r2SCAN predicts that Hf4Ge2Si4SbTe (Amm2, no. 38) has a rigidity modulus of 74 GPa and a modulus of elasticity in tension of 181 GPa.

r2SCAN predicts that Ta8Na3N12 (P-31m, no. 162) has a rigidity modulus of 115 GPa and a modulus of elasticity in tension of 288 GPa.

r2SCAN gives Si2Sb2H7 (P-1) a rigidity modulus of 3 GPa and a modulus of elasticity in tension of 6 GPa.

r2SCAN predicts that Zn3H2O2 (P-4m2) has a rigidity modulus of 22 GPa and a modulus of elasticity in tension of 54 GPa.